We ran r2SCAN+rVV10 on Cs₂Ce₂VSe₆ (space group C2/m) and found that its me* along b is 43 mₑ.
We ran DFT (r2SCAN) on Sr₂SiF₈ (space group C2/m) and found that its me* along b is 0.48 mₑ, its electron effective mass at 13° from [101] is 0.61 mₑ and its electron effective mass at 22° from the c axis is 0.68 mₑ.
When Y₆AgSi₂S₁₄ (space group P1) is calculated with DFT (r2SCAN), the electron effective mass at 2° from the normal to the bc plane is 7.3 mₑ, the effective electron mass along a direction 13° from [010] is 13 mₑ and the conduction-band effective mass at 14° from the normal to the (001) plane is 40 mₑ.
We ran r2SCAN+rVV10 on Cd(SeH)Br (space group C2/m) and found that its me* along b is 0.22 mₑ, its conduction-band effective mass at 3° from the normal to the (001) plane is 0.27 mₑ and its electron effective mass me* at 3° from a is 0.56 mₑ.